DFT results

crystal	space group	case	functional	formation enthalpy [eV]
K8Sr8PbSn7HCl38F	P1	neutral Sn vacancy, Sn-rich	r2SCAN meta-GGA	-0.03